crystal & symmetry & system & method & result \\
\hline
ScAl & Pm-3m & Cu on Sc's site & r2SCAN & q$_{Bader}$(Cu) -1.17 e; Cu magnetic moment 0 μ_B; Ω$_{rel}$ -9.0 Å3; shortest copper-aluminum distance 2.64 Å; shortest copper-scandium distance 3.41 Å \\
pristine Cu(111) & - & surface Cu atom (bonded to 9 Cu, and to N of the adsorbate; 0.1 Å above the adsorbate-free surface's top heavy atom) beside intact adsorbed SiH3(NMe2), surface coverage 1.14 nm⁻² & r2SCAN on r2SCAN+rVV10 geometries & ground-state Bader charge of Cu 0.14 e; Q$_{Bader}$ of Cu (final state, incl. core-hole charge) 0.64 e \\